Computed values

| Crystal | System | Theory | Remark | Distance from Na to its nearest atom [Å] |
|---|---|---|---|---|
| an extra Na atom in amorphous GeO2 | charge +1, mean over cells' lowest sites | r²SCAN | this method missed its lab check; a learned potential made the glass | 2.33 |